DFT results

When titanium aluminide (P4/mmm) (L1_0, uniaxial tensile stress along [100] with the remaining stress components relaxed to zero) is calculated with r²SCAN (remark: run without spin, though a magnetic state lies lower at the highest stress; past the first instability in r2SCAN), the stiffness of the softest long-wavelength acoustic mode at a tensile strain of 15% is 10.8 GPa.

We ran r²SCAN on PtAl2 (Fm-3m) (fluorite-type structure, in tension along [221], other stresses relaxed) and found that its stiffness of the softest long-wavelength acoustic mode at a tensile strain of 10% is 3.9 GPa.

When CoAl (Pm-3m) (in shear on (112) along [-1-11], other stresses relaxed) is calculated with r²SCAN, the minimum eigenvalue of the acoustic tensor at 21% shear strain is 21.2 GPa.

We ran r²SCAN on ruthenium monosilicide (Pm-3m) (under uniaxial strain perpendicular to (100), in-plane lattice parameters fixed) (remark: run without spin, though a magnetic state lies lower at the highest stress; past the first instability in r2SCAN) and found that its stiffness of the softest long-wavelength acoustic mode at a tensile strain of 12% is 0.8 GPa, its stiffness of the softest long-wavelength acoustic mode at a tensile strain of 21% is -29.5 GPa and its stiffness of the softest long-wavelength acoustic mode at a tensile strain of 33% is -56.5 GPa.

We ran r²SCAN on Ru (P63/mmc) (in shear on (0001) along [2-1-10], other stresses relaxed) (remark: past the first instability in r2SCAN) and found that its minimum eigenvalue of the acoustic tensor at 10.5% shear strain is 88.6 GPa and its minimum eigenvalue of the acoustic tensor at 14% shear strain is 31.3 GPa.

When titanium disilicide (P6222) (C40 structure, (0001)[-12-10] shear, all other stress components relaxed) is calculated with r²SCAN (remark: past the first instability in r2SCAN), the minimum eigenvalue of the acoustic tensor at 27% shear strain is -7.9 GPa.